r²SCAN+rVV10 predicts that La3CoTe in Pnma, No. 62 has a 5s orbital population per Te atom (occupied states) of 1.6, a centroid of the occupied Te 5s PDOS (EF = 0) of -12.23 eV, a 5p orbital population per Te atom (occupied states) of 4.4 and a centroid of the occupied Te 5p PDOS (EF = 0) of -4.08 eV.